Simulation summary

| crystal | case | method | remark | Hf 4f7/2 core-level binding energy (CLBE, from the surface's pre-adsorption vacuum level, aligned to one measured peak) [eV] |
|---|---|---|---|---|
| α-cristobalite SiO2(101) with 4.9 single silanols per nm² | Hf atom (in Cl3H2HfO3Sn; bonded to 2 O and 3 Cl) of the adsorbed product of the step Sn-O-H* + HfCl4 → Sn-O-HfCl3* + HCl (earlier: SnCl4 binds at O-H and loses Cl as HCl, then H2O replaces the grafted group's Cl with OH, releasing HCl (three times)), coverage 0.61 per nm² | PBEsol ΔSCF on r²SCAN+rVV10 geometries | its lab check passed, but had no case like this; its calibration, in a metal, may not carry over; the product may have lower forms; less sure for a transition metal in a compound | 22.70 |